Sn9C7 [P3m1] was studied in rev-vdW-DF2, where its formation energy per atom equals 1.0 eV atom⁻¹. Within DFT (PBEsol), Cu4 Pt1 Rh3 [P2/m, monoclinic] is found to have a formation energy per atom of 0.0 eV atom⁻¹. Within HSE06 hybrid DFT, H2 Na2 Te1 [C2/c, monoclinic] is found to have a formation energy per atom of -0.6 eV atom⁻¹. Within MACE-MPA-0 (machine-learned potential), Co1 Fe1 Ga1 V1 [P4222, tetragonal] is found to have a formation energy per atom of -0.3 eV atom⁻¹. Al2 Cu1 Ti3 [P-3m1, trigonal] was studied in BLYP (remark: doubtful: it includes the strain energy of another functional's geometry), where its formation energy per atom equals -0.2 eV atom⁻¹. Within PET-OMAD-S (machine-learned potential), ordered ZnSn0.5Si0.5Bi2 [I-4, tetragonal] is found to have a formation energy per atom of 0.2 eV atom⁻¹. Within DFT (PBEsol), C4 F2 In1 O2 [P-1, triclinic] is found to have a formation energy per atom of -0.8 eV atom⁻¹. Within MACE-MPA-0 (machine-learned potential), Hf1 Se6 Ta1 Zr1 [P3m1, trigonal] (remark: doubtful: it includes the strain energy of another functional's geometry) is found to have a formation energy per atom of -1.1 eV atom⁻¹.